## orthorhombic FeCo3Ge [Cmcm]
r2SCAN results
mean atomic volume: 11 Å3/atom

## tetragonal BaAu2Sb2 [P4/nmm]
r2SCAN+rVV10 results
Im ε_inter at ħω = 3 eV: 13
Im ε_inter at ħω = 5 eV: 7.4